Computed values

crystal & space group & functional & result \\
\hline
TiGa$_2$Al & I4/mmm & r2SCAN meta-GGA & mean Bader basin volume (Ti) 11.6 Å³; mean Bader basin volume (Ga) 17.8 Å³; mean Bader basin volume (Al) 14.1 Å³ \\
B6CeMn2 & Immm & r2SCAN meta-GGA & volume 9.2 Å³/atom \\